Compound & System & Method & Remark & Result \\
\hline
amorphous In-Ga-Zn oxide (In:Ga:Zn = 4:2:3) & In atom (neighbours O at 2.02, 2.06, 2.14, 2.15 and 2.25 Å; nearest metal In at 3.26 Å; 4.81 Å from the defect) at an O vacancy with one H 3.5 Å away (charge 0; as H on metal; the missing O was bonded to 1 In, 1 Ga and 2 Zn; the metals nearest to the vacant site are In at 1.7 Å, In at 2.2 Å, In at 2.3 Å, Zn at 2.9 Å and Ga at 3.4 Å) & HSE06 on r2SCAN geometries & a learned potential made the glass; this form is never the stable one in HSE06 & net s spin on the atom (in its PAW sphere) 0.003 electrons; net p spin on the atom (in its PAW sphere) 0.002 electrons; net d spin on the atom (in its PAW sphere) 0.001 electrons \\
amorphous form of InGaZnO4 & O atom (neighbours Ga at 1.85 Å (which has 3 O), Zn at 1.91 Å (3 O), Zn at 1.98 Å (4 O); 2.87 Å from the defect) at an O vacancy holding one H (charge 0; as H on metal; the missing O was bonded to 2 Ga and 2 Zn; nearest metals Zn at 1.7 Å, Zn at 2.0 Å, Ga at 2.2 Å, Ga at 2.4 Å and Zn at 3.4 Å) & HSE06 on r2SCAN geometries & a learned potential made the glass; this form is never the stable one in HSE06 & net s spin on the atom (in its PAW sphere) 0.006 electrons; net p spin on the atom (in its PAW sphere) 0.054 electrons \\
Ga-Zn-O in the amorphous phase (Ga:Zn at. ratio 1:2) & H atom (neighbours Ga at 1.68 Å (which has 4 O), Zn at 1.93 Å (3 O); nearest O at 2.60 and 2.66 Å) at an O vacancy holding one H (charge 0; as H on metal; the missing O was bonded to 1 Ga and 3 Zn; nearest metals Ga at 2.0 Å, Zn at 2.0 Å, Zn at 2.5 Å, Zn at 2.5 Å and Zn at 2.8 Å) & r2SCAN & a learned potential made the glass; this form is never the stable one in HSE06 & net s spin on the atom (in its PAW sphere) 0.012 electrons \\
amorphous multicomponent oxide with In, Ga and Zn cations in a mole ratio of 2:3:1 & O atom (neighbours Ga at 2.05 Å (which has 5 O), In at 2.14 Å (5 O), In at 2.16 Å (6 O), In at 2.25 Å (4 O); 5.12 Å from the defect) at an O vacancy with one H 6.0 Å away (charge 0; as H on metal; the missing O was bonded to 1 In and 2 Ga; the metals nearest to the vacant site are In at 2.0 Å, Zn at 2.2 Å, Ga at 2.5 Å, Ga at 3.0 Å and In at 3.1 Å) & r2SCAN & a learned potential made the glass; this form is never the stable one in HSE06 & net s spin on the atom (in its PAW sphere) 0.008 electrons; net p spin on the atom (in its PAW sphere) 0.060 electrons \\
amorphous multicomponent oxide with In, Ga and Zn cations in a mole ratio of 3:1:1 & Ga atom (neighbours O at 1.87, 1.91 and 1.96 Å; nearest metal Ga at 2.89 Å; 1.64 Å from the defect) with the most spin in its sphere at an O vacancy with one H 2.4 Å away (charge 0; as H on metal; the missing O was bonded to 3 In and 1 Ga; the metals nearest to the vacant site are Ga at 1.6 Å, In at 2.3 Å, In at 2.5 Å, In at 3.6 Å and Ga at 3.8 Å) & HSE06 on r2SCAN geometries & a learned potential made the glass; it may ionize in a larger cell; this form is never the stable one in HSE06 & net s spin on the atom (in its PAW sphere) 0.184 electrons; net p spin on the atom (in its PAW sphere) 0.089 electrons; net d spin on the atom (in its PAW sphere) 0.010 electrons \\
amorphous form of Ga2O3 & Ga atom (neighbours O at 1.81, 1.85 and 1.88 Å; H at 1.56 Å; nearest metal Ga at 3.08 Å; 1.56 Å from the defect) at an O vacancy holding one H (charge 0; as H on metal; the missing O was bonded to 3 Ga; nearest metals Ga at 1.9 Å, Ga at 2.1 Å, Ga at 2.3 Å, Ga at 3.1 Å and Ga at 3.1 Å) & HSE06 on r2SCAN geometries & a learned potential made the glass; this form is never the stable one in HSE06 & net s spin on the atom (in its PAW sphere) 0.020 electrons; net p spin on the atom (in its PAW sphere) 0.018 electrons; net d spin on the atom (in its PAW sphere) 0.001 electrons \\
amorphous multicomponent oxide with In, Ga and Zn cations in a mole ratio of 1:4:1 & H atom (neighbours Ga at 1.67 Å (which has 3 O), Ga at 2.16 Å (3 O); nearest O at 2.35 and 2.43 Å) at an O vacancy with one H 2.2 Å away (charge 0; as H on metal; the missing O was bonded to 3 Ga; the metals nearest to the vacant site are Ga at 1.6 Å, Ga at 1.7 Å, Ga at 2.4 Å, Ga at 3.7 Å and Ga at 3.7 Å) & LAK on r2SCAN geometries & a learned potential made the glass; this form is never the stable one in HSE06 & net s spin on the atom (in its PAW sphere) 0.152 electrons \\